DFT results

- the reaction CCHCCHCHCHCO* → CCHCHCHCCHC* + O* on Rh(111): r2SCAN+rVV10//rev-vdW-DF2 (remark: the same calculation in rev-vdW-DF2 missed its lab check; the slab's lower magnetic state isn't used) forward activation barrier from the adsorbed reactant 1.66 eV
- ordered InAs0.25P0.75 (P-43m), substitutional silicon impurity at the phosphorus site, ordered phase of the alloy: DFT-HSE06 (remark: not converged with the cell's size; not checked against measurements) trap level E_t − E_v (1-/0) 0.07 eV, trap depth E_c − E_t (1-/0) 1.07 eV